Computed values

Formula & Symmetry & Theory & Remark & Energy of mixing from W2CoNi and Fe2CoNi in the Pmmm structure [meV/atom] \\
\hline
Fe$_3$WCo$_2$Ni$_2$ & Cmm2 & LDA & doubtful: it includes the strain energy of another functional's geometry & -44.93 \\